Compound & System & Method & Remark & Result \\
\hline
Si dangling bond with two Si and one O back bonds near the Si(001)/SiO$_2$ interface & 1.2 Å into the Si from interface 1, total charge 0, reaction: Si-F + H2O → Si-OH + HF & RPBE & one path at one site in one model; not checked against measurements & forward activation energy 1.83 eV; E$_a$,rev 1.08 eV; ΔE = E$_{final}$ − E$_{initial}$ 0.75 eV \\
O dangling bond singly backed by Si near the interface of SiO$_2$ on Si$_{0.5}$Ge$_{0.5}$(001) coherently strained to Si & 5.3 Å into the amorphous SiO2 from interface 1, total charge 0, reaction: O-H + H′2 → O-H′ + HH′ & RPBE & one path at one site in one model; the reactants have a lower arrangement; the same calculation in HSE06 missed its lab check & forward activation energy 2.61 eV \\
threefold-coordinated Si atom with one dangling bond and three C neighbours, near the interface between SiO$_2$ and 4H-SiC(11$\bar{2}$0) & 0.8 Å into the 4H-SiC from interface 1, total charge 0, reaction: Si-H + HF → Si-F + H2 & HISS & one path at one site in one model; an end point may not be fully relaxed; not checked against measurements & forward activation energy 2.24 eV; E$_a$,rev 1.62 eV; ΔE = E$_{final}$ − E$_{initial}$ 0.62 eV \\
SiO$_2$ on Si$_{0.75}$Ge$_{0.25}$(001) with the in-plane lattice parameter of the Si$_{0.75}$Ge$_{0.25}$ fixed to that of Si & Si dangling bond (backed by two Si and one Ge, a model of the Pb1 centre) near the interface, 1.0 Å into the Si0.75Ge0.25 from interface 1, total charge 0, reaction: Si• + NH3 → Si-NH2 + H & LC-ωPBE & one path at one site in one model; the bonds that change differ from those named; the released atom ends up bonded, not free; not checked against measurements & forward activation energy 1.89 eV \\